CoPt3Sb8 (R-3, No. 148) | r²SCAN | theoretical bandgap energy 0.00 eV
CrIrO6Ti (P42nm, No. 102) | HSE06 | theoretical bandgap energy 0.85 eV
AuInMg2S4 (I-42m, No. 121) | HSE06 | theoretical bandgap energy 2.16 eV
BiCaO3 (Pnma, No. 62) | r²SCAN | theoretical bandgap energy 0.00 eV
MoNiO4 (Cmcm, No. 63) | HSE06 | theoretical bandgap energy 4.66 eV [observed: MoNiO4 (C2/m): optical gap 2.81 eV (powder, UV-Vis diffuse reflectance)]
Ag2Ga6Mg (P21/c, No. 14) | r²SCAN | theoretical bandgap energy 0.00 eV
AgPtSr5 (P21/m, No. 11) | r²SCAN | theoretical bandgap energy 0.00 eV
Ge2NSr6 (P21/c, No. 14) | r²SCAN | theoretical bandgap energy 0.00 eV
RbTbTe4 (P4/nbm, No. 125) | HSE06 (remark: 4f levels left out) | theoretical bandgap energy 0.69 eV
AuEu3O6 (P-1, No. 2) | HSE06 | theoretical bandgap energy 3.01 eV
BiIrMg2O8 (Cmmm, No. 65) | r²SCAN | theoretical bandgap energy 0.00 eV
Au8Cu2Sc (C2/m, No. 12) | r²SCAN | theoretical bandgap energy 0.00 eV
CaGaSb (Pnma) | HSE06 | theoretical bandgap energy 0.42 eV
Dy2Na3Te6Tm (C2/m, No. 12) | HSE06 (remark: 4f levels left out) | theoretical bandgap energy 1.79 eV
Na2LiCdF6 (P21/c) | HSE06 | theoretical bandgap energy 0.91 eV
Cl4InTlZn (P21/m, No. 11) | r2SCAN+rVV10 | theoretical bandgap energy 3.34 eV